orthorhombic TiCdAg2S2Te2 [#42]; r2SCAN meta-GGA; lattice parameter a: 8.347 Å; unit cell dimension b: 8.751 Å; lattice constant c: 12.03 Å; ρ_calc: 5.255 g/cm³; nearest-neighbor distance averaged over all atoms: 2.473 Å
monoclinic ordered ZnS0.5Se0.25Te0.25 [#6]; r2SCAN meta-GGA; lattice parameter a: 6.537 Å; unit cell dimension b: 3.987 Å; lattice constant c: 6.892 Å; ρ_calc: 4.919 g/cm³; nearest-neighbor distance averaged over all atoms: 2.390 Å; β angle of the conventional unit cell: 90.06 degrees
Ag2HgSnSTe3 [Cm]; GGA-PBEsol; lattice parameter a: 8.743 Å; unit cell dimension b: 8.919 Å; lattice constant c: 7.570 Å; ρ_calc: 6.500 g/cm³; nearest-neighbor distance averaged over all atoms: 2.593 Å; β angle of the conventional unit cell: 124.7 degrees
tetragonal AgNa2Br3 [#139]; r2SCAN meta-GGA; lattice parameter a: 4.158 Å; lattice constant c: 17.66 Å; ρ_calc: 4.281 g/cm³; nearest-neighbor distance averaged over all atoms: 2.914 Å; average distance between Br and its 6 nearest neighbours: 2.941 Å
orthorhombic calcium pyrotantalate [#63], at 20 gigapascals; r2SCAN meta-GGA; lattice parameter a: 3.803 Å; unit cell dimension b: 25.50 Å; lattice constant c: 5.399 Å; ρ_calc: 7.030 g/cm³; nearest-neighbor distance averaged over all atoms: 1.970 Å; average distance from the Ca site to its first coordination shell: 2.536 Å
rhombohedral NiIr4Si2 [#166], +4.5% (0001) biaxial strain; r2SCAN meta-GGA; lattice parameter a: 4.237 Å; lattice constant c: 19.35 Å; ρ_calc: 14.64 g/cm³; nearest-neighbor distance averaged over all atoms: 2.398 Å; shortest Ni nearest-neighbour distance: 2.422 Å; longest Ni–neighbour distance in the first coordination sphere: 2.570 Å
rhombohedral Ti3Si4C7 [#160]; r2SCAN meta-GGA; lattice parameter a: 3.165 Å; lattice constant c: 55.63 Å; ρ_calc: 3.510 g/cm³; nearest-neighbor distance averaged over all atoms: 1.927 Å
tetragonal ordered MgMnSi0.75Ge0.25 [#107], +0.5% [110] uniaxial strain; r2SCAN meta-GGA (remark: not the ground state; doubtful: the cells may be in different spin or electronic states, so their differences needn't come from the stated change); lattice parameter a: 5.525 Å; lattice constant c: 12.90 Å; ρ_calc: 3.997 g/cm³; nearest-neighbor distance averaged over all atoms: 2.556 Å; shortest Mg nearest-neighbour distance: 2.717 Å; longest Mg–neighbour distance in the first coordination sphere: 2.958 Å
tetragonal Co4CuFeSc2C2 [#139], at 2 gigapascals; r2SCAN meta-GGA; lattice parameter a: 5.321 Å; lattice constant c: 7.725 Å; ρ_calc: 7.122 g/cm³; nearest-neighbor distance averaged over all atoms: 2.047 Å; shortest Sc nearest-neighbour distance: 2.661 Å; longest Sc–neighbour distance in the first coordination sphere: 2.696 Å
CsPdBr3 [C2/m], +3% biaxial strain in the (100) plane; r2SCAN meta-GGA; lattice parameter a: 7.279 Å; unit cell dimension b: 11.19 Å; lattice constant c: 9.539 Å; ρ_calc: 4.122 g/cm³; nearest-neighbor distance averaged over all atoms: 2.669 Å; shortest Br nearest-neighbour distance: 2.432 Å
t-elemental selenium, -0.8% (11-20) biaxial strain; r2SCAN+D3(BJ) (remark: doubtful: two programs disagree under rev-vdW-DF2); lattice parameter a: 4.302 Å [observed: unstrained Se (P3121): a = 4.36, c = 4.95 Å (298 K, crystalline)]
monoclinic LaSr2NaSe4 [#10], -1.5% (001) biaxial strain; r2SCAN meta-GGA; lattice parameter a: 7.407 Å; unit cell dimension b: 4.340 Å; lattice constant c: 7.618 Å; ρ_calc: 4.667 g/cm³; nearest-neighbor distance averaged over all atoms: 3.023 Å; shortest Se nearest-neighbour distance: 2.986 Å
HfRu2Ga [Immm]; r2SCAN meta-GGA; lattice parameter a: 4.405 Å; unit cell dimension b: 4.413 Å; lattice constant c: 6.232 Å; ρ_calc: 12.34 g/cm³; nearest-neighbor distance averaged over all atoms: 2.697 Å; average distance between Ga and its 8 nearest neighbours: 2.700 Å
BaMgAg [I4/mmm]; r2SCAN meta-GGA; lattice parameter a: 4.739 Å; lattice constant c: 17.05 Å; ρ_calc: 4.675 g/cm³; nearest-neighbor distance averaged over all atoms: 3.118 Å
orthorhombic Zn6Cu2Ag2LuLa [#44]; r2SCAN meta-GGA; lattice parameter a: 5.225 Å; unit cell dimension b: 8.611 Å; lattice constant c: 9.188 Å; ρ_calc: 8.428 g/cm³; nearest-neighbor distance averaged over all atoms: 2.643 Å; shortest Lu nearest-neighbour distance: 2.940 Å
Al6As5Sb [P3m1], +1.5% biaxial strain in the (0001) plane; r2SCAN meta-GGA; lattice parameter a: 4.133 Å; lattice constant c: 19.84 Å; ρ_calc: 3.724 g/cm³; nearest-neighbor distance averaged over all atoms: 2.477 Å; shortest Al nearest-neighbour distance: 2.459 Å; longest Al–neighbour distance in the first coordination sphere: 2.662 Å